Computed values

Crystal, Symmetry, Case, Functional, Remark, Surface energy per unit area [J/m²]
Zn3WN4, Pmn21, (230) surface, LDA, -, 1.19
rhombohedral Hf₄N₃, R3m, (0001) facet, r²SCAN, -, 2.27
triclinic Li₃AuNb₈O₂₂, P1, (011̄) facet, r²SCAN, -, 0.75
triclinic Ag₂CdGeTe₃Se, P1, (100) facet, r2SCAN+rVV10, perhaps lowered by a distortion, 0.41
tetragonal CdIn₂GeN₄, I4̄2m, (110) facet, r²SCAN, -, 1.59
orthorhombic Zr₅Rh₂In₄, Pbam, (010) facet, r²SCAN, -, 1.66
V3CrC, C2/m, "(10-1) surface, no spin", r²SCAN, -, 2.78
Ti2Si, I4/mcm, (110) surface, PBEsol, -, 2.70